DFT results

compound, space group, system, theory, remark, result, expt.
Y₄Ag₂ZnGa, R3̄m, +3.38% shear strain between [1-100] and [11-20], r2SCAN-L, -, DOS within ~0.2 eV of EF 0.751 states/eV per atom, -
Ta3Nb2W3, Immm, -, DFT-PBEsol, -, enthalpy of formation -0.08 eV atom⁻¹, -
WSe₂, P6̄m2, at 8 GPa, rev-vdW-DF2, -, computed Eg^dir 1.726 eV, "WSe2 (2H, P63/mmc) at ambient pressure: smallest direct gap 1.78 eV (single crystal, 117 K, A exciton series limit, n = 2 to 5, thickness above 200 nm, exciton absorption series)"
GaAlNSb, Pmc2₁, -, MACE-MPA-0 (machine-learned potential), doubtful: it relaxed to a cell whose proportions differ from the given one's by over 8%, cell volume per atom 18.6 Å^3/atom, -
La₂PbI₂, R3̄m, +1% biaxial strain in the (001) plane, HSE06+D3, -, cell volume per atom 41.4 Å^3/atom, -
Zn2MgWO6, P21/c, -, DFT-PBEsol, -, E_onset (α = 10 μm⁻¹) 2.979 eV; R(589 nm) 21.77 %; refractive index at a wavelength of 589 nm 2.749; extinction coefficient at 589 nm 0.000; refractive index at a wavelength of 193 nm 1.796; extinction coefficient at 193 nm 0.658, -
Ga₅H₉, I4mm, at 0.5 GPa, HSEsol, -, computed Eg^dir 3.258 eV; median photon energy hν for optical transitions 6.120 eV, -
TiSn₃SSe₇, P3m1, +0.75% biaxial strain in the (0001) plane, PET-MAD-S 1.6+D3(BJ) (machine-learned potential), -, total energy per atom referenced to zero strain 1.194 meV/atom; half-trace of the in-plane stress tensor (compression negative) 1.012 GPa, -
Ni₁₂AlP₃, P4/mmm, at 12 GPa, DFT-r2SCAN, -, volume change -4.720 %, -
InY₂Al₄N₇, R3m, -, PET-MAD-S 1.6 (machine-learned potential), without LO-TO splitting, ω_max(Γ) 836 1/cm, -
C28H18N6, P-1, -, N12-SX, -, computed Eg^dir 0.571 eV, -
Ba₄TiRu₃O₁₂, R3̄m, -, MACE-MPA-0 (machine-learned potential), -, lowest zone-center optical phonon frequency (negative if imaginary) 64.65 1/cm, -
NaAuTeSe₂, C2/c, -, DFT-HSE06, -, electron effective mass m* 0.28 m_0, -
SrNiSe3, P63mc, -, PET-MAD-S 1.6 (machine-learned potential), -, cell volume per atom 23.1 Å^3/atom, -
Cs₂SiF₆, Fm3̄m, -, DFT-PBEsol, -, ρ_calc 3.942 g/cm3; ⟨dNN⟩ 2.034 Å; unit-cell edge length a 8.825 Å; mean Si-site bond distance (CN = 6) 1.713 Å, a = 8.88 Å (K2PtCl6 type)
La2Mn2O5, Pbam, +3% shear strain between [001] and [010], DFT-PBEsol, -, max. atomic spin moment ms 2.934 μ_B; total energy per atom referenced to zero strain 1.946 meV/atom; shearing stress (τ) 1.721 GPa, -